Crystal & Space group & Theory & Permittivity at 633 nm (ε1) & Permittivity at 633 nm (ε2) \\
\hline
orthorhombic AgGe$_{2}$SbTe$_{4}$ & Fmm2 & r2SCAN+rVV10 & -7.7 & 51 \\